Computed values

Formula	Space group	Functional	Remark	Result
MgAu2F8	C2/m	HSE06+D3(BJ)	doubtful: the cell is unstable against strain in DFT	Voigt–Reuss–Hill shear modulus 12.62 GPa; polycrystalline Young's modulus (Hill) 33.38 GPa; Poisson's ratio ν_H in the Hill approximation 0.323
In3Ga2Al2Sb7	R3m	PET-OMat-S+D3(BJ) (machine-learned potential)	-	Voigt–Reuss–Hill shear modulus 21.01 GPa; polycrystalline Young's modulus (Hill) 54.45 GPa; elastic stiffness coefficient c11 76.76 GPa; elastic stiffness coefficient c12 30.54 GPa; elastic stiffness coefficient c13 25.38 GPa; elastic stiffness coefficient c33 83.90 GPa
Co2NiSn2	R3m, #160	PET-OMat-S (machine-learned potential)	-	Voigt–Reuss–Hill shear modulus 22.97 GPa; polycrystalline Young's modulus (Hill) 64.95 GPa; elastic stiffness coefficient c11 215.4 GPa; elastic stiffness coefficient c12 105.0 GPa; elastic stiffness coefficient c13 88.99 GPa; elastic stiffness coefficient c33 155.7 GPa
CuSi2P3	Imm2, #44	DFT (PBEsol)	-	Voigt–Reuss–Hill shear modulus 56.07 GPa; polycrystalline Young's modulus (Hill) 142.7 GPa; Poisson's ratio ν_H in the Hill approximation 0.273; aggregate compressional wave velocity V_P 7.347 km s⁻¹; v_t (polycrystal) 4.106 km s⁻¹; θ_D from elastic constants 522.2 K
Sc2AuZnSi2	P-6m2, #187	SevenNet-0 (machine-learned potential)	-	Voigt–Reuss–Hill shear modulus 22.39 GPa; polycrystalline Young's modulus (Hill) 61.96 GPa; elastic stiffness coefficient c11 160.0 GPa; elastic stiffness coefficient c12 115.8 GPa; elastic stiffness coefficient c13 72.51 GPa; elastic stiffness coefficient c33 76.02 GPa
Nb10CoIr	C2/m, #12	MACE-MPA-0 (machine-learned potential)	-	Voigt–Reuss–Hill shear modulus 55.98 GPa; polycrystalline Young's modulus (Hill) 154.3 GPa; maximum zone-centre vibrational frequency of the computational cell 229.7 1/cm; Poisson's ratio ν_H in the Hill approximation 0.379; aggregate compressional wave velocity V_P 5.489 km s⁻¹; v_t (polycrystal) 2.425 km s⁻¹
YNiZnSi2	I-4m2	MACE-MPA-0 (machine-learned potential)	-	Voigt–Reuss–Hill shear modulus 69.55 GPa; polycrystalline Young's modulus (Hill) 174.0 GPa; elastic stiffness coefficient c11 208.7 GPa; elastic stiffness coefficient c12 50.58 GPa; elastic stiffness coefficient c13 78.51 GPa; elastic stiffness coefficient c33 217.7 GPa
ordered SnSe1.25S0.75	Cm, #8	MACE-MPA-0 (machine-learned potential)	-	Voigt–Reuss–Hill shear modulus 20.65 GPa; polycrystalline Young's modulus (Hill) 51.59 GPa; maximum zone-centre vibrational frequency of the computational cell 268.3 1/cm; mixing energy relative to SnS2 and SnSe2 in the Fd-3m structure 4.188 meV/atom; Poisson's ratio ν_H in the Hill approximation 0.249; aggregate compressional wave velocity V_P 3.494 km s⁻¹
K2O	P42/mnm, #136	N12	-	Voigt–Reuss–Hill shear modulus 7.72 GPa; polycrystalline Young's modulus (Hill) 20.81 GPa; elastic stiffness coefficient c11 23.16 GPa; elastic stiffness coefficient c12 20.88 GPa; elastic stiffness coefficient c13 18.81 GPa
Ru2CuAl6	P-3m1, #164	PET-OMAD-S (machine-learned potential)	-	Voigt–Reuss–Hill shear modulus 42.96 GPa; polycrystalline Young's modulus (Hill) 113.8 GPa; elastic stiffness coefficient c11 170.7 GPa; elastic stiffness coefficient c12 70.31 GPa; elastic stiffness coefficient c13 83.27 GPa; elastic stiffness coefficient c33 158.5 GPa
CoPb2	I4/mcm, #140	SevenNet-0 (machine-learned potential)	-	Voigt–Reuss–Hill shear modulus 19.33 GPa; polycrystalline Young's modulus (Hill) 53.13 GPa; elastic stiffness coefficient c11 96.54 GPa; elastic stiffness coefficient c12 56.38 GPa; elastic stiffness coefficient c13 55.97 GPa; elastic stiffness coefficient c33 104.6 GPa
rhombohedral AlF3	-	DFT (r2SCAN)	-	Voigt–Reuss–Hill shear modulus 70.53 GPa; polycrystalline Young's modulus (Hill) 141.3 GPa; elastic stiffness coefficient c11 122.5 GPa; elastic stiffness coefficient c12 -43.93 GPa; elastic stiffness coefficient c13 36.64 GPa; elastic stiffness coefficient c33 193.6 GPa
AgHg2GaSe4	I-42m, #121	PET-OMat-S+D3(BJ) (machine-learned potential)	-	Voigt–Reuss–Hill shear modulus 14.09 GPa; polycrystalline Young's modulus (Hill) 38.76 GPa; elastic stiffness coefficient c11 63.11 GPa; elastic stiffness coefficient c12 47.56 GPa; elastic stiffness coefficient c13 46.65 GPa; elastic stiffness coefficient c33 59.89 GPa
Ce3Ni2O6	I4/mmm	PET-OMat-S (machine-learned potential)	-	Voigt–Reuss–Hill shear modulus 51.01 GPa; polycrystalline Young's modulus (Hill) 136.1 GPa; elastic stiffness coefficient c11 274.7 GPa; elastic stiffness coefficient c12 115.3 GPa; elastic stiffness coefficient c13 56.76 GPa; elastic stiffness coefficient c33 237.9 GPa
BaCa5Sr3Mg3	Cmm2	PET-MAD-S 1.6 (machine-learned potential)	-	Voigt–Reuss–Hill shear modulus 9.32 GPa; polycrystalline Young's modulus (Hill) 23.52 GPa; maximum zone-centre vibrational frequency of the computational cell 179.0 1/cm; mixing energy relative to Ba2SrMg and Ca2SrMg in the P4/mmm structure 7.450 meV/atom; Poisson's ratio ν_H in the Hill approximation 0.262; aggregate compressional wave velocity V_P 3.624 km s⁻¹
MgZnC4N4S4	I-4, #82	DFT (PBEsol)	-	Voigt–Reuss–Hill shear modulus 2.20 GPa; polycrystalline Young's modulus (Hill) 5.53 GPa; elastic stiffness coefficient c11 15.71 GPa; elastic stiffness coefficient c12 3.00 GPa; elastic stiffness coefficient c13 2.08 GPa
ordered In0.5Ga0.5S	Pmn21, #31	PET-OMat-S (machine-learned potential)	doubtful: it relaxed to a cell whose proportions differ from the given one's by over 8%	Voigt–Reuss–Hill shear modulus 13.75 GPa; polycrystalline Young's modulus (Hill) 33.16 GPa; Poisson's ratio ν_H in the Hill approximation 0.206; aggregate compressional wave velocity V_P 3.018 km s⁻¹; v_t (polycrystal) 1.837 km s⁻¹; θ_D from elastic constants 205.7 K
Sc2HfCu	P4/mmm	PET-OMat-S (machine-learned potential)	-	Voigt–Reuss–Hill shear modulus 37.81 GPa; polycrystalline Young's modulus (Hill) 97.63 GPa; elastic stiffness coefficient c11 125.8 GPa; elastic stiffness coefficient c12 54.26 GPa; elastic stiffness coefficient c13 59.10 GPa; elastic stiffness coefficient c33 106.1 GPa
Ac3LuO6	Cm, #8	hybrid DFT (HSE06)	-	Voigt–Reuss–Hill shear modulus 36.00 GPa; polycrystalline Young's modulus (Hill) 93.65 GPa; maximum zone-centre vibrational frequency of the computational cell 546.6 1/cm; mixing energy relative to Ac2O3 and Lu2O3 in the P-3m1 structure 48.28 meV/atom; Poisson's ratio ν_H in the Hill approximation 0.301; aggregate compressional wave velocity V_P 3.728 km s⁻¹
Lu3As2Bi	P-3m1, #164	MACE-MPA-0 (machine-learned potential)	-	Voigt–Reuss–Hill shear modulus 40.24 GPa; polycrystalline Young's modulus (Hill) 101.1 GPa; elastic stiffness coefficient c11 113.1 GPa; elastic stiffness coefficient c12 35.90 GPa; elastic stiffness coefficient c13 53.23 GPa; elastic stiffness coefficient c33 114.6 GPa
LaMgAsO	P4/nmm, #129	SevenNet-0 (machine-learned potential)	-	Voigt–Reuss–Hill shear modulus 36.34 GPa; polycrystalline Young's modulus (Hill) 92.46 GPa; elastic stiffness coefficient c11 139.9 GPa; elastic stiffness coefficient c12 51.08 GPa; elastic stiffness coefficient c13 43.43 GPa; elastic stiffness coefficient c33 79.50 GPa
Ca2CN2Cl2	C2/m	DFT (PBEsol)	-	Voigt–Reuss–Hill shear modulus 23.65 GPa; polycrystalline Young's modulus (Hill) 61.91 GPa; Poisson's ratio ν_H in the Hill approximation 0.309; aggregate compressional wave velocity V_P 5.801 km s⁻¹; v_t (polycrystal) 3.051 km s⁻¹
Sr2CdO3	P-3m1, #164	PET-OMAD-S (machine-learned potential)	-	Voigt–Reuss–Hill shear modulus 46.56 GPa; polycrystalline Young's modulus (Hill) 122.1 GPa; elastic stiffness coefficient c11 176.1 GPa; elastic stiffness coefficient c12 87.39 GPa; elastic stiffness coefficient c13 68.14 GPa; elastic stiffness coefficient c33 173.0 GPa
Li2Sc2Se3Te	C2	PET-MAD-S 1.6 (machine-learned potential)	-	Voigt–Reuss–Hill shear modulus 8.85 GPa; polycrystalline Young's modulus (Hill) 24.12 GPa; Poisson's ratio ν_H in the Hill approximation 0.363; aggregate compressional wave velocity V_P 3.451 km s⁻¹; v_t (polycrystal) 1.601 km s⁻¹; θ_D from elastic constants 176.5 K